{"compound": "Hf5ZrFeAs2", "space_group": "Amm2, #38", "method": "PBEsol+DMFT", "largest paramagnetic-state d-shell local moment at long times [μB]": 0.297, "maximum equal-time d-shell moment [μB]": 1.755, "quasiparticle mass enhancement 1/Z": 1.095}